Calculated properties

compound, symmetry, theory, result
Al4Si, I4/m, DFT (r2SCAN), elastic constant (C16) -1.5 GPa
ordered Ta₀.₅Nb₀.₅Co, "P2₁/m, No. 11", DFT (r2SCAN), elastic constant (C44) 121 GPa; elastic constant (C55) 57.0 GPa; elastic constant (C66) 132 GPa; elastic constant (C15) 52.7 GPa; elastic constant (C25) -6.8 GPa; elastic constant (C35) -31.0 GPa
MgTiZn2, P4/mmm, DFT (r2SCAN), elastic constant (C11) 180 GPa; elastic constant (C12) 2.6 GPa; elastic constant (C13) 79.7 GPa; elastic constant (C33) 111 GPa; elastic constant (C44) 90.8 GPa; elastic constant (C66) 38.4 GPa
AgCuCrF₆, "C2/c, No. 15", r2SCAN+U, elastic constant (C44) 16.2 GPa; elastic constant (C55) 15.6 GPa; elastic constant (C66) 19.0 GPa; elastic constant (C15) 5.1 GPa; elastic constant (C25) -7.7 GPa; elastic constant (C35) -0.5 GPa
NiCoSe₄, "C2/m, No. 12", r2SCAN+rVV10, elastic constant (C11) 66.9 GPa; elastic constant (C12) 49.3 GPa; elastic constant (C13) 48.7 GPa; elastic constant (C22) 157 GPa; elastic constant (C23) 59.1 GPa; elastic constant (C33) 119 GPa
Hf2Al3Ge3, P-4m2, DFT (r2SCAN), elastic constant (C11) 210 GPa; elastic constant (C12) 102 GPa; elastic constant (C13) 54.5 GPa; elastic constant (C33) 183 GPa; elastic constant (C44) 14.0 GPa; elastic constant (C66) 89.7 GPa
BaSr₂Ir, "Cmcm, No. 63", r2SCAN+rVV10, elastic constant (C11) 54.8 GPa; elastic constant (C12) 14.1 GPa; elastic constant (C13) 17.9 GPa; elastic constant (C22) 23.8 GPa; elastic constant (C23) 9.4 GPa; elastic constant (C33) 37.2 GPa
quartz-type BAsO₄, "P3₁21, No. 152", DFT (r2SCAN), elastic constant (C11) 144 GPa; elastic constant (C12) 44.2 GPa; elastic constant (C13) 50.4 GPa; elastic constant (C33) 226 GPa; elastic constant (C44) 83.1 GPa; elastic constant (C14) -1.7 GPa
BiSbF₈, "P2₁/m, No. 11", r2SCAN+rVV10, elastic constant (C11) 46.0 GPa; elastic constant (C12) 24.4 GPa; elastic constant (C13) 30.0 GPa; elastic constant (C22) 57.4 GPa; elastic constant (C23) 31.1 GPa; elastic constant (C33) 74.0 GPa
BaPd₃P, "P4/nmm, No. 129", DFT (r2SCAN), elastic constant (C11) 126 GPa; elastic constant (C12) 68.8 GPa; elastic constant (C13) 95.4 GPa; elastic constant (C33) 142 GPa; elastic constant (C44) 42.1 GPa; elastic constant (C66) 42.1 GPa
CaNbF₇, "P2₁/m, No. 11", DFT (r2SCAN), elastic constant (C46) 1.8 GPa
Tl₅Se₂I, "I4/mcm, No. 140", r2SCAN+rVV10, elastic constant (C11) 47.3 GPa; elastic constant (C12) 24.1 GPa; elastic constant (C13) 12.8 GPa; elastic constant (C33) 34.4 GPa; elastic constant (C44) 9.2 GPa; elastic constant (C66) 15.6 GPa